Compound  Symmetry  System  Theory  Remark  Computed Eg [eV]  expt.
Cd6S2SeTe3  P3m1  -0.8% (10-10) biaxial strain  HSE06 hybrid DFT  -  0.88  -
In4NPAs2  P3m1  at 2 GPa  r2SCAN meta-GGA  -  0.00  -
MgAl2GeO6  P-3m1  -  DFT-LDA  doubtful: the gap is so narrow that the bands may be crossed or inverted  0.09  -
PbZn3SSe3  Pmm2  uniaxial strain ∥ [010]: +1.5%, transverse dimensions constant  r2SCAN meta-GGA  -  1.02  -
NiMoO4  Cmcm  spins up-down-up-down  N12  -  1.14  NiMoO4 (C2/m): optical gap = 2.81 eV (powder, UV-Vis diffuse reflectance)
Si2H8N2  P21/c  at 2 GPa  DD-r2SCANH  -  5.45  -
Zr8Zn4InGa3  Immm  -1.5% biaxial strain in the (010) plane  r2SCAN meta-GGA  -  0.00  -
Fe2Pd  P-3m1  -  HSE06 hybrid DFT  -  0.00  -